Simulation summary

Crystal; Space group; System; Method; Result
In4Bi3SbS12; No. 6; -; PBEsol; "hole effective mass mh* harmonically averaged over directions 0.985 m0; G_Hill 17.07 GPa; Hill-averaged Young's modulus 44.69 GPa; largest normal-mode wavenumber at the simulation cell's Brillouin-zone center 312.7 cm^-1; mixing energy relative to InSbS3 and InBiS3 in the Pnma structure 0.988 meV/atom; Poisson's ratio from the Hill-averaged bulk and shear moduli 0.309"
pyrite PtN2; -; -; HISS; theoretical VBM–CBM gap 3.38 eV
TiF2; R3m; -; HSE06+D3; theoretical VBM–CBM gap 2.21 eV
CsLi2BiBr6; No. 148; +0.5% biaxial strain parallel to (10-10); PBEsol; static εr 8.9